Calculated properties

With r2SCAN+rVV10, we obtain for CoCp(CO)2 adsorbed on bare NiAl(110) (coverage 1.08 per nm², intact) a deformation energy of the surface of 0.53 eV, a deformation energy of the adsorbate of 2.32 eV, an interaction energy of the deformed adsorbate and surface of -4.66 eV and a nonlocal dispersion term of the adsorption energy of -0.66 eV.
With r2SCAN+rVV10, we obtain for Hf(NMe2)4 on the clean Al(111) surface (coverage 0.91 per nm², intact) a deformation energy of the surface of 0.57 eV, a deformation energy of the adsorbate of 2.96 eV, an interaction energy of the deformed adsorbate and surface of -5.30 eV and a nonlocal dispersion term of the adsorption energy of -0.88 eV.
With r2SCAN+rVV10, we obtain for Pt(MeCp)Me3 adsorbed on Si(111), with one H on each top Si atom (coverage 0.87 per nm², intact) a deformation energy of the surface of 0.00 eV, a deformation energy of the adsorbate of 0.01 eV, an interaction energy of the deformed adsorbate and surface of -0.43 eV and a nonlocal dispersion term of the adsorption energy of -0.37 eV.
With r2SCAN+rVV10, we obtain for BuOH adsorbed on Ru(0001), with a quarter layer of O in hcp hollows (2×2) (coverage 0.99 per nm², intact) a deformation energy of the surface of 0.06 eV, a deformation energy of the adsorbate of 0.05 eV, an interaction energy of the deformed adsorbate and surface of -1.52 eV and a nonlocal dispersion term of the adsorption energy of -0.49 eV.
With r2SCAN+rVV10, we obtain for ZrCl₄ on dried a-SiO₂, free OH density 1.4 × 10¹⁴ cm⁻², with strained, exposed Si (coverage 0.69 per nm², intact) (remark: one small patch, and a learned potential made the glass; the surface is metastable, as it has a lower form; at best metastable, as a reacted form is lower in r2SCAN+rVV10) a deformation energy of the surface of 0.10 eV, a deformation energy of the adsorbate of 0.32 eV, an interaction energy of the deformed adsorbate and surface of -1.50 eV, a nonlocal dispersion term of the adsorption energy of -0.43 eV, a zero-point energy change on adsorption of 0.02 eV and a highest harmonic wavenumber of the adsorbate of 407 cm-1.
Calculations on CF on O-precovered Ir(111) (quarter monolayer, fcc hollows, 2×2 periodicity) (coverage 0.98 per nm², intact) with r2SCAN+rVV10 (remark: at best metastable, as a reacted form is lower in r2SCAN+rVV10; a bond of the surface opens) yield a deformation energy of the surface of 2.60 eV, a deformation energy of the adsorbate of 0.04 eV, an interaction energy of the deformed adsorbate and surface of -8.19 eV, a nonlocal dispersion term of the adsorption energy of -0.17 eV, a zero-point energy change on adsorption of 0.15 eV and a highest harmonic wavenumber of the adsorbate of 1450 cm-1.
With r2SCAN+rVV10, we obtain for NH₃ adsorbate on the clean (111) surface of palladium (coverage 0.95 per nm², intact) a deformation energy of the surface of 0.02 eV, a deformation energy of the adsorbate of 0.01 eV, an interaction energy of the deformed adsorbate and surface of -1.13 eV, a nonlocal dispersion term of the adsorption energy of -0.18 eV, a zero-point energy change on adsorption of 0.10 eV and a highest harmonic wavenumber of the adsorbate of 3564 cm-1.
Calculations on clean anatase TiO₂(101) with adsorbed ZrCl₄ (coverage 0.86 per nm², intact) with r2SCAN+rVV10 yield a deformation energy of the surface of 1.88 eV, a deformation energy of the adsorbate of 2.75 eV, an interaction energy of the deformed adsorbate and surface of -7.31 eV, a nonlocal dispersion term of the adsorption energy of -0.63 eV, a zero-point energy change on adsorption of 0.04 eV and a highest harmonic wavenumber of the adsorbate of 410 cm-1.
Calculations on CH₄/(2×1)-O/Mo(110) with half a monolayer of threefold-site O (coverage 0.89 per nm², intact) with r2SCAN+rVV10 yield a deformation energy of the surface of 0.00 eV, a deformation energy of the adsorbate of 0.00 eV, an interaction energy of the deformed adsorbate and surface of -0.21 eV, a nonlocal dispersion term of the adsorption energy of -0.14 eV, a zero-point energy change on adsorption of 0.02 eV and a highest harmonic wavenumber of the adsorbate of 3136 cm-1.
Calculations on CF3COOH adsorbed on bare θ-TaN(0001), ending in Ta (coverage 1.12 per nm², intact) with r2SCAN+rVV10 (remark: the surface is metastable, as it has a lower form; at best metastable, as a reacted form is lower in r2SCAN+rVV10) yield a deformation energy of the surface of 0.16 eV, a deformation energy of the adsorbate of 3.92 eV, an interaction energy of the deformed adsorbate and surface of -7.20 eV and a nonlocal dispersion term of the adsorption energy of -0.45 eV.
With r2SCAN+rVV10, we obtain for HfCl4 adsorbed on bare Ti(0001) (coverage 0.84 per nm², intact) (remark: may include a change of the slab's magnetic state; the slab's magnetism is unchecked; the slab's magnetism is probably much exaggerated; at best metastable, as a reacted form is lower in r2SCAN+rVV10) a deformation energy of the surface of 1.28 eV, a deformation energy of the adsorbate of 4.32 eV, an interaction energy of the deformed adsorbate and surface of -9.87 eV, a nonlocal dispersion term of the adsorption energy of -0.68 eV, a zero-point energy change on adsorption of 0.02 eV and a highest harmonic wavenumber of the adsorbate of 277 cm-1.
Calculations on Sn(NMe2)4 adsorbed on bare C54-TiSi2(001) (coverage 0.64 per nm², intact) with r2SCAN+rVV10 (remark: partly dissociated, with a bond stretched by over 18%; the thin slab distorts; the surface is metastable, as it has a lower form; at best metastable, as a reacted form is lower in r2SCAN+rVV10) yield a deformation energy of the surface of 0.58 eV, a deformation energy of the adsorbate of 2.91 eV, an interaction energy of the deformed adsorbate and surface of -7.03 eV and a nonlocal dispersion term of the adsorption energy of -1.04 eV.
With r2SCAN+rVV10, we obtain for Si₂Cl₆ on NH-covered TiN(111) (θ = 1 ML NH, next-layer N sites) (coverage 1.08 per nm², intact) (remark: an idealized termination) a deformation energy of the surface of 0.00 eV, a deformation energy of the adsorbate of 0.07 eV, an interaction energy of the deformed adsorbate and surface of -0.58 eV and a nonlocal dispersion term of the adsorption energy of -0.48 eV.
Calculations on Mo(NMe2)4 adsorbed on hydroxylated monoclinic HfO2(-111), with 2.3 terminal OH and 2.3 bridging OH per nm² (coverage 0.76 per nm², intact) with r2SCAN+rVV10 (remark: not fully relaxed) yield a deformation energy of the surface of 1.41 eV, a deformation energy of the adsorbate of 2.63 eV, an interaction energy of the deformed adsorbate and surface of -5.94 eV and a nonlocal dispersion term of the adsorption energy of -1.16 eV.
With r2SCAN+rVV10, we obtain for WF₆/fluorinated β-Ga₂O₃(010) (F_t 2.9 nm⁻², F_br 8.7 nm⁻²) (coverage 0.73 per nm², intact) (remark: the surface is metastable, as it has a lower form) a deformation energy of the surface of 0.83 eV, a deformation energy of the adsorbate of 1.79 eV, an interaction energy of the deformed adsorbate and surface of -3.72 eV and a nonlocal dispersion term of the adsorption energy of -0.39 eV.
Calculations on the H₂O/Ge(100) adsorption system, bare p(2×2) substrate with buckled dimers (coverage 0.78 per nm², intact) with r2SCAN+rVV10 yield a deformation energy of the surface of 0.06 eV, a deformation energy of the adsorbate of 0.01 eV, an interaction energy of the deformed adsorbate and surface of -0.72 eV, a nonlocal dispersion term of the adsorption energy of -0.10 eV, a zero-point energy change on adsorption of 0.09 eV and a highest harmonic wavenumber of the adsorbate of 3746 cm-1.